{"formula": "AgGaSeS", "sg": "Pc, No. 7", "xc": "SevenNet-0 (machine-learned potential)", "atomic volume [Å³/atom]": 24.0}
{"formula": "ordered WS1.5Se0.5", "sg": "P3m1, No. 156", "case": "H_i[0] defect, 24 atoms per supercell", "xc": "PBEsol", "calculated occupied-unoccupied gap [eV]": 0.000}
{"formula": "BaB2SnO6", "sg": "R-3", "xc": "HSE06", "calculated maximum bandgap in the neighbourhood of the Fermi energy [eV]": 5.712, "calculated occupied-unoccupied gap [eV]": 5.712}
{"formula": "InGaZnO4", "sg": "R3m, No. 160", "xc": "r2SCAN", "E_f [eV atom⁻¹]": -1.91}
{"formula": "NbW4Mo", "sg": "P3m1, No. 156", "case": "V_Mo[0] defect, 36-atom cell, chemical potentials of the pure elements", "xc": "HSE06", "remark": "doubtful: it includes the strain energy of another functional's geometry", "energy of formation [eV]": 5.06}
{"formula": "HfMnO4(010) surface", "sg": "P2/c, No. 13", "case": "5.1-Å-thick slab", "xc": "HISS", "remark": "not the ground state", "calculated band gap E_g [eV]": 3.62}
{"formula": "wurtzite CdO(11-20) surface", "sg": "P6_3mc, No. 186", "case": "9.1-Å-thick slab", "xc": "r2SCAN", "remark": "doubtful: it includes the strain energy of another functional's geometry", "γ_surf [J/m²]": 0.96, "measured": "CdO (Fm-3m): mean surface energy = 0.5 J/m² (rough surface enthalpy from heat of dissolution of powder, heat of solution calorimetry)"}
{"formula": "Sc5SbSe5", "sg": "C2/m", "case": "(100) surface, 5.8 Å film", "xc": "PBEsol", "D(E) averaged from about 0.2 eV below to about 0.2 eV above E_F [states/eV per atom]": 0.411}
{"formula": "AlSb", "sg": "P42/mnm", "case": "(100) surface, 11.2 Å film", "xc": "r2SCAN", "calculated band gap E_g [eV]": 0.56, "measured": "bulk AlSb (zincblende, F-43m): band gap = 1.6 eV (0 K)"}
{"formula": "trigonal Na3InCl6", "sg": "P-31c, No. 163", "case": "Br_Cl defect, site fraction 1/24", "xc": "r2SCAN+rVV10", "remark": "doubtful: it includes the strain energy of another functional's geometry", "substitutional energy [eV]": 0.39}
{"formula": "MgVGe", "sg": "P4/nmm, No. 129", "case": "Ge_i[0] defect, 24 atoms per supercell", "xc": "r2SCAN", "maximum displacement of a host atom from its unrelaxed position [Å]": 1.794}
{"formula": "CuBiO2", "sg": "Immm, No. 71", "case": "S_O defect, site fraction 1/16", "xc": "r2SCAN", "substitutional energy [eV]": 2.12}
{"formula": "Fe5CoPdPt3", "sg": "Pmm2", "xc": "PET-OMat-S (machine-learned potential)", "bulk modulus B_0 [GPa]": 145}
{"formula": "Mg4Pt5Al", "sg": "P4/mmm", "xc": "PBEsol", "lowest zone-center optical phonon frequency (negative if imaginary) [1/cm]": 43.55}
{"formula": "In2S", "sg": "R-3m, No. 166", "case": "Cd_In defect (3-fold site), site fraction 1/16", "xc": "r2SCAN", "D(E) averaged from about 0.4 eV below to about 0.4 eV above E_F [states/eV per atom]": 0.270}
{"formula": "Mg2InN", "sg": "R-3m, No. 166", "xc": "PBEsol", "atomic volume [Å³/atom]": 16.8}
{"formula": "In2S3", "sg": "Cm, No. 8", "case": "2D sheet, 1L nanosheet", "xc": "HSE06+D3", "calculated band gap E_g [eV]": 2.43, "measured": "bulk In2S3 (β, I41/amd): band gap = 2.0 eV"}
{"formula": "Fr2MgF4(100) surface", "sg": "I4/mmm, No. 139", "case": "8.4-Å-thick slab", "xc": "PBEsol", "calculated band gap E_g [eV]": 4.69}
{"formula": "GaAlSe3", "case": "2D sheet", "xc": "r2SCAN", "ionization energy [eV]": 6.45}
{"formula": "MnCoZn2", "sg": "P4mm, No. 99", "case": "Cu_Zn defect (next to 4 Co and 8 Zn), site fraction 1/16", "xc": "SOGGA", "remark": "doubtful: it includes the strain energy of another functional's geometry", "substitutional energy [eV]": 0.44}
{"formula": "Bi2S2Te", "sg": "R-3m, No. 166", "case": "2D sheet, 2-layer-thick film", "xc": "r2SCAN+rVV10", "ionization energy [eV]": 6.38}
{"formula": "Hf4S7Se", "case": "sheet", "xc": "SCAN+rVV10", "ionization energy [eV]": 6.39}
{"formula": "HfTiNi2Si2", "sg": "R3m, No. 160", "xc": "r2SCAN", "E_f [eV atom⁻¹]": -0.83}
{"formula": "Mg2Cd3Te5", "sg": "Imm2", "case": "(100) surface, 9.2 Å film", "xc": "TM", "ionization energy [eV]": 5.59}